With GGA-PBE, we obtain for Ga1 Ge2 Ti5 Y2 in I4/mmm an energy of formation of -0.54 eV/atom.
With r2SCAN+rVV10, we obtain for Li2Tl2GeTe4 in Fmm2 a volume of 29.0 Å³/atom.
With r2SCAN+U, we obtain for Mn1 O6 Pd2 in Pm an energy of formation of -0.95 eV/atom.
Experiment gives ZnCO3 (R-3c) a formation enthalpy of -193.3 kcal/mol, or -1.676 eV/atom (298 K). Calculations on smithsonite (ZnCO3) in R-3c with r2SCAN+U yield an energy of formation of -1.66 eV/atom.